Calculations on octalithium stannate [R-3, No. 148] with HSE06 yield a magnetic moment per atom of 0.00 μB per atom.